Computed values

According to LDA, rhombohedral sodium chromate in R-3, no. 148 ((0001) plane strained biaxially by +1%) has an energy relative to the unstrained cell of 0.693 meV/atom and a mean in-plane stress, positive in tension of 0.806 GPa.